a Si vacancy near the interface of pseudomorphic Si0.5Ge0.5 on Si(001), 0.7 Å into the Si from interface 1, at a site bonded to 1 Ge + 3 Si | HISS (remark: one site in one model; the defect moves or rebonds away from this site; the same calculation in HSE06 missed its lab check) | defect transition level (-1/-2) above EV of Si0.5Ge0.5: 0.79 eV